First-principles data

At the r2SCAN+rVV10 shifted to the HSE06 gap level, AuAsSe (space group #29) shows a theoretical absorption onset relative to the band gap of 0.34 eV, a direct absorption onset at α = 10 μm⁻¹ of 1.56 eV, a direct absorption coefficient at 589 nm of 50 per μm and an ideal solar cell efficiency η (thickness L = 0.5 μm, direct absorption) of 18.0 %. At the r2SCAN+rVV10 shifted to the HSE06 gap level, K₂SrCdBiSb (space group #26) shows a theoretical absorption onset relative to the band gap of 0.12 eV, a direct absorption onset at α = 10 μm⁻¹ of 1.77 eV, a direct absorption coefficient at 589 nm of 16 per μm and an ideal solar cell efficiency η (thickness L = 0.5 μm, direct absorption) of 14.0 %. At the r2SCAN+rVV10 shifted to the HSE06 gap level, Rb₆HgSe₄ (space group #186) shows a theoretical absorption onset relative to the band gap of 0.07 eV, a direct absorption onset at α = 10 μm⁻¹ of 2.95 eV, a direct absorption coefficient at 589 nm of 0.00 per μm and an ideal solar cell efficiency η (thickness L = 0.5 μm, direct absorption) of 17.0 %. At the r2SCAN+U+rVV10 shifted to the HSE06 gap level, In₂TiCl₅ (space group #8) shows a theoretical absorption onset relative to the band gap of 0.20 eV, a direct absorption onset at α = 10 μm⁻¹ of 3.56 eV, a direct absorption coefficient at 589 nm of 0.00 per μm and an ideal solar cell efficiency η (thickness L = 0.5 μm, direct absorption) of 5.1 %. At the r2SCAN shifted to the HSE06 gap level, MgCr5S8 (space group I-4m2) shows a theoretical absorption onset relative to the band gap of 0.47 eV, a direct absorption onset at α = 10 μm⁻¹ of 2.21 eV, a direct absorption coefficient at 589 nm of 7.4 per μm and an ideal solar cell efficiency η (thickness L = 0.5 μm, direct absorption) of 18.9 %. At the r2SCAN shifted to the HSE06 gap level, LiSr₂OsN₄ (space group #11) shows a theoretical absorption onset relative to the band gap of 0.00 eV, a direct absorption onset at α = 10 μm⁻¹ of 0.86 eV, a direct absorption coefficient at 589 nm of 8.2 per μm and an ideal solar cell efficiency η (thickness L = 0.5 μm, direct absorption) of 27.4 %. According to r2SCAN shifted to the HSE06 gap+SOC, Bi₂Se₂S (space group #160) has a theoretical absorption onset relative to the band gap of 0.12 eV, a direct absorption onset at α = 10 μm⁻¹ of 1.43 eV, a direct absorption coefficient at 589 nm of 41 per μm and an ideal solar cell efficiency η (thickness L = 0.5 μm, direct absorption) of 10.6 %. According to r2SCAN+rVV10 shifted to the HSE06 gap, Ag₃CuI₄ (space group #121) has a theoretical absorption onset relative to the band gap of 0.02 eV, a direct absorption onset at α = 10 μm⁻¹ of 3.92 eV, a direct absorption coefficient at 589 nm of 0.00 per μm and an ideal solar cell efficiency η (thickness L = 0.5 μm, direct absorption) of 13.1 %.